{"formula": "BaAg2SiTeS2Se", "sg": "Cm", "xc": "r2SCAN", "remark": "doubtful: the cell and its end members may not have kept one structure", "energy of mixing from BaAg2SiS3Se and BaAg2SiTe3Se in the Cm structure [meV/atom]": 17.91}